Simulation summary

Zn2FeRh3O8 [R-3m] was studied in r2SCAN+U, where its Zn–O nearest-neighbor distance equals 1.97 angstrom, its Fe–O nearest-neighbor distance equals 2.03 angstrom and its Rh–O nearest-neighbor distance equals 2.05 angstrom.

tetragonal Ga4BiSb2Te [I-42m] was studied in r2SCAN+rVV10, where its Ga–Sb nearest-neighbor distance equals 2.67 angstrom, its Ga–Bi nearest-neighbor distance equals 2.74 angstrom and its Ga–Te nearest-neighbor distance equals 2.75 angstrom.

triclinic C10H12Br10S8 [P-1] was studied in r2SCAN+rVV10, where its B_0 equals 12 GPa.

Within r2SCAN+rVV10, monoclinic TaNi2S3 [P21/m] (remark: metallic, and in good metals electrons carry most of the heat) is found to have a bulk modulus divided by modulus of rigidity of 1.90, a speed of longitudinal sound waves of 3.63 km s⁻¹, a transverse elastic wave velocity v_t of 2.02 km s⁻¹, an average speed of sound of 2.25 km s⁻¹, a Debye characteristic temperature of 261 K and a minimum lattice contribution to the thermal conductivity of 0.65 W/mK.